Simulation summary

## full-Heusler Co<sub>2</sub>MnGa(1 1 0), 8.0 Å film
DFT (PBEsol) results
mean nearest-neighbour (NN) spacing: 2.393 angstrom
film thickness t from the outermost nuclear positions: 6.258 angstrom
smallest interatomic separation: 2.339 angstrom

## HfSTe [P3m1, no. 156], substitutional I impurity at the S site (I<sub>S</sub>), 1 in 9
DFT (LDA) results
remark: doubtful
D(E) averaged from about 0.4 eV below to about 0.4 eV above E<sub>F</sub>: 0.240 states/eV per atom